{"formula": "Mg2CdHgSe4", "sg": "P3m1", "xc": "MACE-MPA-0 (machine-learned potential)", "lowest q = 0 optical phonon frequency ν_opt (minus sign if imaginary) [cm^-1]": 25.37}
{"formula": "MgY2HfO6", "sg": "R3", "case": "S_{O} (site 1 of 2), 1/24 substitution", "xc": "HSE06 hybrid DFT", "calculated maximum gap around the Fermi energy [eV]": 5.583, "calculated highest occupied to lowest unoccupied eigenvalue gap [eV]": 5.583}
{"formula": "ordered In0.5Al0.5As0.5Sb0.5 (11-20)", "sg": "R3m", "case": "6.5 Å thick film", "xc": "HSE06 hybrid DFT", "γ_surf [J/m^2]": 0.54}
{"formula": "SrRhZnIn", "sg": "R3m", "case": "neutral In_{Zn}, 32-atom host supercell, chemical potentials taken from the elemental phases", "xc": "DFT (PBEsol)", "E_f [eV]": -0.08}
{"formula": "NiZnAs", "sg": "P4/nmm", "xc": "DFT (PBEsol)", "elastic stiffness c33 [GPa]": 241.9, "elastic stiffness c44 [GPa]": 47.30, "ν_VRH": 0.325, "polycrystalline longitudinal sound velocity [km/s]": 4.840, "S-wave velocity of the polycrystalline material [km/s]": 2.467, "Debye temperature from elastic constants [K]": 340.6}
{"formula": "CuNiSbS3 (010)", "sg": "P2_12_12_1", "case": "11.1 Å thick film", "xc": "vdW-DF2", "IP [eV]": 5.51}
{"formula": "VIr3In2", "sg": "P4/mmm", "xc": "DFT (PBEsol)", "calculated E_gap [eV]": 0.00}
{"formula": "TlCuTiSe3", "sg": "P21/m", "xc": "r2SCAN meta-GGA", "median of the optical transition energies [eV]": 2.790}
{"formula": "scheelite europium orthovanadate", "xc": "HSE06 hybrid DFT", "maximum local spin moment [Bohr magnetons]": 5.971}
{"formula": "Ti2ZnAl3 (100)", "sg": "Cmmm", "case": "7.7 Å thick film", "xc": "DFT-LDA", "near-Fermi-level density of states (DOS, window half-width ≈ 0.2 eV) [states/eV per atom]": 0.667}
{"formula": "Sr2RuPt3Ge4", "sg": "P-4m2", "case": "Au_{Pt} (4-fold site), 1/9 substitution", "xc": "DFT (PBEsol)", "remark": "doubtful: it relaxed to a cell whose proportions differ from the given one's by over 8%", "near-Fermi-level density of states (DOS, window half-width ≈ 0.4 eV) [states/eV per atom]": 0.435}
{"formula": "Mg4HfSnO8", "sg": "F-43m", "case": "neutral Li interstitial, 28-atom cell", "xc": "r2SCAN meta-GGA", "remark": "doubtful", "total spin magnetic moment of the cell [Bohr magnetons]": 0.111, "maximum local spin moment [Bohr magnetons]": 0.018}